Computed values

According to r2SCAN+rVV10, La6MgGe2Se14 (space group P3) has an electron effective mass of 0.88 m0. According to DFT-r2SCAN, Pd3Zn2 (space group P4/mmm) has an unscreened free-electron (Drude) plasma energy of 6.13 eV, an unscreened plasma energy (minimum over polarisation directions) of 5.89 eV, a quasi-static Q_LSPR (−ε1/ε2) at 633 nm of 0.58, a solar absorptance at zero transmittance of 33 %, a daylight transmission at 10 nm thickness of 33 % and a width of the hyperbolic region of 0.00 eV. At the DFT-HSE06 level, SrEuZrTiO6 (space group F-43m) shows a theoretical minimum direct band gap of 1.49 eV. At the DFT-r2SCAN level, Ti2Ni2Cu2InAl (space group P-4m2, tetragonal) shows a Bader volume averaged over Ti sites of 10.1 Å³, a Bader volume averaged over Ni sites of 16.6 Å³, a Bader volume averaged over Cu sites of 15.3 Å³, a Bader volume averaged over In sites of 17.5 Å³ and a Bader volume averaged over Al sites of 7.6 Å³.